At the r2SCAN+D4 level, Lu₂OSI₂ (space group P2₁/m) shows a lowest optical vibration at Γ of 34 cm⁻¹ and a highest vibration at Γ, with the longitudinal shift of 537 cm⁻¹.
According to r2SCAN, HfZrO₂Se₂ (space group P4mm) has a volume of 17.6 Å³ per atom.
According to HSE06 with spin-orbit coupling, RaPbO₃ (space group Pm3̄m) has a band gap by HSE06 with spin-orbit coupling of 0.00 eV and an inversion energy by HSE06 (negative if inverted) of -0.44 eV.
According to PBEsol-1/2, cubic Na₃SbSe₄ (space group I4̄3m) has an excess of the least direct gap over the band gap in PBEsol-1/2 of 0.00 eV.